[WC] KTlCdSnS4 (space group I222): calculated energy gap = 2.45 eV
[OFR2] palladium tin telluride Pd₅SnTe₂ (space group No. 139), (001) biaxial strain, ε = -2%: calculated energy gap = 0.00 eV
[HSE06+D3(BJ)] SeOCl₂ (space group No. 11), 0.5 GPa: calculated energy gap = 3.91 eV
[r2SCANh] LuHBrI (space group No. 164): calculated energy gap = 4.17 eV